Computed values

When interstitial-type H defect near the boundary of non-crystalline HfO2 on non-crystalline Al2O3 (4.6 Å deep in the amorphous Al2O3 measured from interface #2, number of bonds: 1 to O for charge +1 e, 2 to Al for charge -1 e) is calculated with TASK (remark: one site in one model; a metastable level in HSE06; the same calculation in HSE06 missed its lab check), the +1/0 CTL referenced to the VBM of amorphous HfO2 is 4.86 eV and the 0/-1 CTL referenced to the VBM of amorphous HfO2 is 1.60 eV.

We ran HISS on oxygen vacancy near the a-HfO2/a-SiO2 interface (0.3 Å deep in a-HfO2, measured from interface 1) (remark: one site in one model; a metastable level in HSE06; a lower structure may be missing; the same calculation in HSE06 missed its lab check) and found that its +2/+1 CTL referenced to the VBM of amorphous HfO2 is 4.53 eV.